Simulation summary

When the point defect Ni_Cu (site 1 of 2) in Pt3Cu4 (R3) (1 in 16) is calculated with SOGGA, the DOS near EF (about ±0.4 eV) is 0.780 states/eV per atom. When the neutral point defect V_Y (next to 4 Pd and 4 Zn) in Y3Pd2Zn (P-3m1) (36-atom cell) is calculated with GAM, the DOS near EF (about ±0.4 eV) is 0.810 states/eV per atom. We ran r2SCAN+SOC on Ni2Au3CuSn6 (P-3m1) and found that its DOS near EF (about ±0.4 eV) is 0.380 states/eV per atom. When the point defect Au_Cu in YNi3Cu2 (P6/mmm) (1 in 12) is calculated with rev-vdW-DF2, the DOS near EF (about ±0.4 eV) is 0.787 states/eV per atom. When the neutral point defect O_i in CaCuAs (P-6m2) (24-atom cell) is calculated with HSEsol, the DOS near EF (about ±0.4 eV) is 0.182 states/eV per atom. We ran HSE12s on Ti7VMo4Co4 (Immm) (close pair) and found that its DOS near EF (about ±0.4 eV) is 0.419 states/eV per atom. We ran PBEsol on Hf substituting for Ti in TiCoCuAl (F-43m) (1 in 8) and found that its DOS near EF (about ±0.4 eV) is 0.741 states/eV per atom. When the point defect Ga_Sb in Pd2InSb (P-6m2) (1 in 8) is calculated with HSE06, the DOS near EF (about ±0.4 eV) is 0.397 states/eV per atom.